Calculations on Cd2Si2As3P in C2 with G0W0 from r2SCAN yield a G0W0-corrected r2SCAN minimum direct band gap of 1.81 eV and a lowest direct bandgap relative to the fundamental bandgap (one-shot GW from r2SCAN) of 0.00 eV.
Calculations on wurtzite-derived Mg2SbN3 (start: r²SCAN) with G0W0 from r2SCAN yield a G0W0-corrected r2SCAN minimum direct band gap of 3.08 eV and a lowest direct bandgap relative to the fundamental bandgap (one-shot GW from r2SCAN) of 0.00 eV.
Calculations on orthorhombic DyGaO3 in Pnma with G0W0 from r2SCAN (remark: 4f levels left out) yield a G0W0-corrected r2SCAN minimum direct band gap of 6.43 eV and a lowest direct bandgap relative to the fundamental bandgap (one-shot GW from r2SCAN) of 0.00 eV.
Calculations on monoclinic K2Ca3Br8 in C2/m with G0W0 from r2SCAN yield a G0W0-corrected r2SCAN minimum direct band gap of 7.72 eV and a lowest direct bandgap relative to the fundamental bandgap (one-shot GW from r2SCAN) of 0.09 eV.